Sc3GeN in Cmcm, Sc-site Bi (BiSc) (14-fold site), 1 in 18 / r2SCAN / density of states within about 0.4 eV of the Fermi level: 0.606 states/eV per atom
VW2Cr3 in P4/mmm / HSE06 (remark: doubtful: it includes the strain energy of another functional's geometry) / energy of formation: 0.44 eV per atom